First-principles data

MoO2Cl2 adsorbed on a full inhibitor layer of octylphosphonic acid (bound by OctPO3H2 → PC8H18O3* + ½ H2; 5.9 per nm²), less one molecule per cell, on bare Mo(110) (1.54 nm² cell) was studied in optB88-vdW//r2SCAN+rVV10 (remark: not checked against measurements; it binds more strongly between the inhibitors; the reference layer relaxed to a lower form), where its E_ads of the molecule (negative = bound) equals -0.98 eV.

Within ωB97M-V//r2SCAN+rVV10, dicarbonyl(methylcyclopentadienyl)(nitrosyl)molybdenum adsorbed on a full inhibitor layer of acetic acid (bound by AcOH + OH* → C2H3O2* + H2O; 3.4 per nm²) on amorphous SiO2 with 4.1 OH per nm² (1.45 nm² cell) (remark: not checked against measurements; one patch of a glass that a learned potential made; the slab has a lower form) is found to have an E_ads of the molecule (negative = bound) of -0.80 eV.

H2 adsorbed on Si(100)-(2×1), with one H on each dimer atom, carrying the product of MoOCl4 → MoOCl3* + Cl* (opening one of the surface's Si-Si bonds) (1.18 nm² cell) was studied in r2SCAN+rVV10 (remark: not checked against measurements; the precursor's own reaction is doubtful), where its E_ads of the molecule (negative = bound) equals -0.05 eV.

ZrCl4 adsorbed on a full inhibitor layer of butanethiol (bound by BuSH + OH* → C4H9S* + H2O; 3.3 per nm²) on amorphous HfO2 with 6.7 OH/nm² (A = 1.19 nm² per cell) was studied in rev-vdW-DF2//r2SCAN+rVV10 (remark: not checked against measurements; includes a rearrangement of the surface; one patch of a glass that a learned potential made), where its E_ads of the molecule (negative = bound) equals -1.30 eV.

Within r2SCAN+rVV10, H2 adsorbed on a full inhibitor layer of methanesulfonic acid (bound by MeSO3H → CH3SO3* + ½ H2; 5.6 per nm²) on pristine (100) surface of TiN (A = 1.78 nm² per cell) (remark: this method missed its lab check on layers' densities and losses) is found to have an E_ads of the molecule (negative = bound) of -0.05 eV.

RuO4 adsorbed on pristine (100) surface of TiC (A = 1.21 nm² per cell) was studied in RPBE//r2SCAN+rVV10 (remark: not checked against measurements; a structure isn't fully relaxed), where its E_ads of the molecule (negative = bound) equals -2.08 eV.

Within rev-vdW-DF2//r2SCAN+rVV10, HfCl4 adsorbed on a full inhibitor layer of imidazole (bound by imidazole → C3H3N2* + ½ H2; 6.1 per nm²), less one molecule per cell, on bare W(110) (1.48 nm² cell) (remark: not checked against measurements; the inhibitors move aside, over an unknown barrier) is found to have an E_ads of the molecule (negative = bound) of -1.11 eV.

Within r2SCAN+rVV10, tricarbonyl(trimethylenemethane)ruthenium adsorbed on a full inhibitor layer of imidazole (bound by imidazole → C3H3N2* + ½ H2; 6.1 per nm²), less one molecule per cell, on bare copper(111) (A = 1.48 nm² per cell) (remark: not checked against measurements) is found to have an E_ads of the molecule (negative = bound) of -0.59 eV.

Within rev-vdW-DF2//r2SCAN+rVV10, H2 adsorbed on amorphous Si3N4 with 4.3 NH2 and 4.3 NH per nm², carrying the product of Mo(MeCp)(CO)2(NO) → Mo(MeCp)(CO)(NO)* + CO (A = 1.16 nm² per cell) (remark: not checked against measurements; one patch of a glass that a learned potential made; the reference surface relaxed to a lower form; the slab has a lower form) is found to have an E_ads of the molecule (negative = bound) of -0.09 eV.

Within rev-vdW-DF2//r2SCAN+rVV10, HfCl4 adsorbed on a full inhibitor layer of butylphosphonic acid (bound by BuPO3H2 → PC4H10O3* + ½ H2; 5.4 per nm²), less one molecule per cell, on bare cobalt(0001) (A = 1.47 nm² per cell) (remark: not checked against measurements) is found to have an E_ads of the molecule (negative = bound) of -0.49 eV.

Within ωB97M-V//r2SCAN+rVV10, MoF6 adsorbed on amorphous InGaZnO4 with 6.9 OH/nm² (A = 1.16 nm² per cell) (remark: not checked against measurements; a lower, reacted state exists; includes a rearrangement of the surface; one patch of a glass that a learned potential made; the slab has a lower form) is found to have an E_ads of the molecule (negative = bound) of -2.29 eV.

Within rev-vdW-DF2//r2SCAN+rVV10, bis(acetylacetonato)dicarbonylruthenium adsorbed on a full inhibitor layer of acetylacetone (enol) (bound by Hacac → C5H7O2* + ½ H2; 2.5 per nm²) on bare ruthenium(0001) (A = 1.57 nm² per cell) (remark: not checked against measurements; the adsorbed precursor has a lower state, perhaps behind a barrier; the inhibitors move aside, over an unknown barrier) is found to have an E_ads of the molecule (negative = bound) of -0.65 eV.

Within rev-vdW-DF2//r2SCAN+rVV10, bis(ethylcyclopentadienyl)ruthenium adsorbed on a full inhibitor layer of (dimethylamino)trimethylsilane (bound by SiMe3(NMe2) + H* → SiC3H9* + C2H7N; 2.8 per nm²) on wurtzite-type CoO(0001) surface with a bridging OH coverage of 5.7 nm⁻² (model of the native oxide of Co) (A = 1.40 nm² per cell) (remark: not checked against measurements; this method nearly closes the oxide's gap) is found to have an E_ads of the molecule (negative = bound) of -0.55 eV.

Within rev-vdW-DF2//r2SCAN+rVV10, MoO2Cl2 adsorbed on a full inhibitor layer of (dimethylamino)dimethyl(3,3,3-trifluoropropyl)silane (bound by SiMe2(C2H4CF3)(NMe2) + H* → SiC5H10F3* + C2H7N; 1.8 per nm²) on amorphous Al2O3 with 7.2 OH/nm² (A = 1.11 nm² per cell) (remark: not checked against measurements; one patch of a glass that a learned potential made; the slab has a lower form) is found to have an E_ads of the molecule (negative = bound) of -0.37 eV.

Within r2SCAN+rVV10, (cyclopentadienyl)tris(dimethylamido)hafnium adsorbed on rutile SnO2(110) bearing 4.7 on-top (terminal) OH and 4.7 bridging OH per square nanometre (A = 1.29 nm² per cell) (remark: not checked against measurements; an electron probably moves on adsorption; sensitive to the slab's thickness) is found to have an E_ads of the molecule (negative = bound) of -0.95 eV.

Within r2SCAN+rVV10, MoO2Cl2 adsorbed on pristine NiSi(010) in the Pnma setting, where b is the smallest lattice parameter (A = 1.13 nm² per cell) (remark: not checked against measurements; a structure isn't fully relaxed; includes a rearrangement of the surface; the adsorbed molecule has a nearly broken bond; the slab has a lower form) is found to have an E_ads of the molecule (negative = bound) of -3.98 eV.

Mo(C6H6)2 adsorbed on amorphous TiO2 with 4.1 OH per nm² (1.46 nm² cell) was studied in optB88-vdW//r2SCAN+rVV10 (remark: not checked against measurements; a structure isn't fully relaxed; an electron probably moves on adsorption; one patch of a glass that a learned potential made; the adsorbed molecule is an ion), where its E_ads of the molecule (negative = bound) equals -1.54 eV.

Tricarbonyl(trimethylenemethane)ruthenium adsorbed on a full inhibitor layer of butylphosphonic acid (bound by BuPO3H2 + OH* → PC4H10O3* + H2O; 4.7 per nm²) on amorphous Ta2O5 with 4.7 OH/nm² (A = 1.27 nm² per cell) was studied in optB88-vdW//r2SCAN+rVV10 (remark: not checked against measurements; one patch of a glass that a learned potential made; the slab has a lower form), where its E_ads of the molecule (negative = bound) equals -0.72 eV.

Within HSE06-D3(BJ)//r2SCAN+rVV10, H2 adsorbed on native W oxide modelled as amorphous WO3 at an OH density of 4.1 nm⁻², after the reaction O-H* + MoOCl4 → O-MoOCl3* + HCl (A = 1.46 nm² per cell) (remark: not checked against measurements; one patch of a glass that a learned potential made; the precursor's own reaction is doubtful; the reference surface relaxed to a lower form) is found to have an E_ads of the molecule (negative = bound) of -0.13 eV.